Al0.7Ta0.3O1.8 on a 4H-SiC substrate | dielectric-dependent PBE0 (remark: a learned potential made the glass) | calculated gate dielectric bandgap: 6.644 eV
Ta0.7Zr0.3O2.35 on a GaN substrate | dielectric-dependent PBE0 (remark: a learned potential made the glass) | calculated gate dielectric bandgap: 5.540 eV
amorphous Be0.8In0.2O1.1 on GaN | dielectric-dependent PBE0 (remark: a learned potential made the glass) | calculated gate dielectric bandgap: 5.482 eV
Tm0.7La0.3O1.29N0.14 on a GaN substrate | dielectric-dependent PBE0 (remark: a learned potential made the glass; 4f levels left out) | calculated gate dielectric bandgap: 4.191 eV